DFT results

* Y$_{6}$MnSb$_{2}$ (space group #189): r2SCAN+rVV10 per-atom electron population of the occupied Y(4d) states 2.1, centroid of the occupied Y 4d PDOS (E$_{F}$ = 0) -1.73 eV, per-atom electron population of the occupied Mn(3d) states 5.5, centroid of the occupied Mn 3d PDOS (E$_{F}$ = 0) -3.15 eV, per-atom electron population of the occupied Sb(5s) states 1.5, centroid of the occupied Sb 5s PDOS (E$_{F}$ = 0) -9.99 eV
* TlCeMgS$_{3}$ (space group #62): r2SCAN+rVV10 Ce spin moment magnitude (with SOC) 0.98 Bohr magnetons, net μ$_{spin}$ (SOC) 0.99 μB per formula unit
* CePt$_{3}$B (space group #99): r2SCAN site-resolved magnetic moment (Ce) 0.86 Bohr magnetons
* Pd$_{6}$AuBi (space group #123): r2SCAN average Bader charge of Pd -0.09 e, average Bader charge of Au -0.18 e, average Bader charge of Bi 0.75 e
* C15H10CsNO4 (space group P21): r2SCAN+rVV10 shifted to the HSE06 gap refractive index at 589 nm for light polarized along b 1.62, RI at 589 nm (vibration direction 16° from a) 2.13, index of refraction at 589 nm for light polarized 12° from the c-axis 2.16
* LaMgPt$_{2}$Ga$_{2}$ (space group #164): r2SCAN (remark: metallic, and in good metals electrons carry most of the heat) Pugh's ratio B/G 4.50, longitudinal speed of sound 3.77 km s⁻¹, S-wave velocity V$_{S}$ 1.56 km s⁻¹, Debye velocity 1.77 km s⁻¹, θ$_{Debye}$ 195 K, glass limit of κ$_{lat}$ 0.53 W/(m·K)
* Mg$_{7}$Rh$_{3}$ (space group #12): r2SCAN reflectivity for light of wavelength 450 nm 50 %, reflectivity for light of wavelength 550 nm 55 %, reflectivity for light of wavelength 633 nm 53 %, reflectivity for light of wavelength 650 nm 53 %
* Sc$_{2}$InIrO$_{8}$ (space group #65): r2SCAN μ_0M_s 0.16 T, DOS spin polarization at E$_{F}$ 97 %
* Mn$_{2}$(HPO$_{3}$)F$_{2}$ (space group #62): r2SCAN+U per-atom electron population of the occupied Mn(3d) states 5.1, DOS-weighted average of E − E$_{VBM}$ over occupied Mn 3d states -1.86 eV, per-atom electron population of the occupied H(1s) states 1.0, DOS-weighted average of E − E$_{VBM}$ over occupied H 1s states -5.05 eV, per-atom electron population of the occupied P(3p) states 1.5, DOS-weighted average of E − E$_{VBM}$ over occupied P 3p states -6.36 eV
* In3Pm2Se6Tb (space group C2/m): r2SCAN+rVV10 atomic volume 28.9 Å^3/atom
* BaFe(AsO$_{4}$)$_{2}$ (space group #12): r2SCAN+U shifted to the HSE06 gap theoretical blueshift of the absorption onset from the bandgap 0.04 eV, threshold energy for direct absorption of 10 per micrometer 2.24 eV, optical absorption coefficient for vertical transitions at a wavelength of 589 nm 1.9 per μm, ideal solar cell efficiency for a 0.5 μm thick absorber with direct absorption only 25.1 %
* K$_{2}$SrIn$_{7}$ (space group #63): r2SCAN average Bader charge of K 0.73 e, average Bader charge of Sr 1.36 e, average Bader charge of In -0.40 e